Calculated properties

Ba4PdZn3 in Pmm2, orthorhombic | r2SCAN | position of the reflectivity dip 450 nm | R_min at the reflectivity dip 35 %
BaTa2S6 in C2/m | r2SCAN+rVV10 | volume 26.5 Å^3/atom
KCaSiO3(OH) in P2_1, monoclinic | r2SCAN shifted to the HSE06 gap | long-wavelength refractive index 1.62 | ε∞ 2.61 | refractive index at 589 nm 1.63 | birefringence Δn at long wavelengths 0.017 | double refraction for 589 nm light 0.017 | Abbe value 66
Y3Sc4Rh4 in Immm, orthorhombic | r2SCAN | density of electronic states at εF 0.67 per eV per atom
KUCl5 in C2/c, monoclinic | HSE06 | calculated bandgap 3.37 eV
HfCr2Al4 in I4/mmm, tetragonal | r2SCAN | (ρλ)_max (worst transport axis) 97.5 ×10⁻¹⁶ Ω m²
NbSeI3 in C2/c, monoclinic | r2SCAN + spin-orbit coupling | spin-orbit-induced spin splitting in the valence band 0.00 meV | valence-band spin-splitting constant 0.00 eV Å | CB spin splitting 0.00 meV | conduction-band spin-splitting coefficient α 0.00 eV Å
Y4IrPd2 in R-3m, rhombohedral | r2SCAN | average partial charge on yttrium by Bader partitioning 1.58 e | average partial charge on iridium by Bader partitioning -2.22 e | average partial charge on palladium by Bader partitioning -2.05 e
Ca4Ag3Si in R-3m, rhombohedral | r2SCAN | R at λ = 450 nm 40 % | R at λ = 550 nm 57 % | R at λ = 633 nm 68 % | R at λ = 650 nm 69 %
Y2InGa9 in P4/mmm, tetragonal | r2SCAN | Y 4d PDOS per atom integrated over occupied states 2.4 | occupied Y 4d band center relative to the Fermi level -2.74 eV | In 5s PDOS per atom integrated over occupied states 1.1 | occupied In 5s band center relative to the Fermi level -4.68 eV | In 5p PDOS per atom integrated over occupied states 1.7 | occupied In 5p band center relative to the Fermi level -4.98 eV
ScCo2ZnGe2 in P-3m1 | r2SCAN | (ρλ)_max (worst transport axis) 26.2 ×10⁻¹⁶ Ω m²
SrNiZn2 in Cmcm | r2SCAN (remark: metallic, and in good metals electrons carry most of the heat) | K/μ 2.11 | vl 3.84 km s⁻¹ | transverse wave speed cT 2.07 km s⁻¹ | average sound speed v_avg 2.31 km s⁻¹ | TD 254 K | glass limit of κ_lat 0.60 W/(m·K)
ScNiAl4 in Pmma, orthorhombic | r2SCAN | magnitude of the Ni quadrupole coupling constant 7.88 MHz | highest zero-field quadrupole resonance frequency of the Ni nuclei 4.09 MHz
RhPd8Zn2 in C2/m | r2SCAN | magnetic moment 0.15 μ_B/atom
Sr2NCl3 in C2/m, monoclinic | r2SCAN+rVV10 | hole effective mass at 8° from the c axis 2.1 m_0 | hole effective mass at 8° from the normal to the bc plane 7.5 m_0 | effective hole mass parallel to b 9.7 m_0
AgInSe2 in P3m1, trigonal | r2SCAN+rVV10 | ε″ (interband, 0.5 eV) 2.6 | ε″ (interband, 0.75 eV) 2.3 | ε″ (interband, 1 eV) 1.5 | ε″ (interband, 1.25 eV) 1.3 | ε″ (interband, 1.5 eV) 1.5 | ε″ (interband, 2 eV) 2.1
Pd8Bi2S in Immm | r2SCAN | Pd 4d PDOS per atom integrated over occupied states 9.3 | occupied Pd 4d band center relative to the Fermi level -2.78 eV | Bi 6s PDOS per atom integrated over occupied states 1.7 | occupied Bi 6s band center relative to the Fermi level -11.33 eV | Bi 6p PDOS per atom integrated over occupied states 3.1 | occupied Bi 6p band center relative to the Fermi level -4.18 eV
hexagonal Laves phase ZrOs2 | r2SCAN | average partial charge on zirconium by Bader partitioning 1.68 e | average partial charge on osmium by Bader partitioning -0.84 e
B6O in Cmcm | r2SCAN | nearest-neighbour B–O distance 1.49 Å | nearest-neighbour B–B distance 1.69 Å
C12H12Na2O14Rb2 in P-1, triclinic | r2SCAN+rVV10 | E_above_hull 122 meV atom⁻¹ | atomization energy per atom 4.92 eV atom⁻¹ | crystallographic density Dx 2.21 g/cm3
UCo6Ge6 in P6/mmm, hexagonal | r2SCAN | volume-specific absorption cross-section σ_abs/V of a small sphere in H₂O (400–700 nm) 12 μm²/μm³ | volume-specific absorption cross-section σ_abs/V of a small sphere in H₂O (700–1350 nm) 5.1 μm²/μm³
ZnF3 in R-3c, rhombohedral | HSE06 | calculated bandgap 0.00 eV
LaZn2Ga2 in I4/mmm, tetragonal | r2SCAN | Ga 4s PDOS per atom integrated over occupied states 1.3 | occupied Ga 4s band center relative to the Fermi level -6.69 eV | Ga 4p PDOS per atom integrated over occupied states 2.8 | occupied Ga 4p band center relative to the Fermi level -2.65 eV
La2ZnTe in Cmcm, orthorhombic | r2SCAN+rVV10 | volume 31.1 Å^3/atom